compound  case  method  remark  Et − Ev (+3/+2), a-InGaZnO4 [eV]  Et − Ev (+2/+1), a-InGaZnO4 [eV]
single oxygen vacancy with an added NH unit near the amorphous SiO2/amorphous InGaZnO4 heterointerface  in the amorphous InGaZnO4, 6.4 Å away from interface 1  HSE06  one site in one model; a metastable level; the glass itself may hold the carrier; the passivant doesn't stay bonded at the defect; includes a wider rearrangement of the stack; an unsure charge correction; this method missed its lab check  2.38  2.17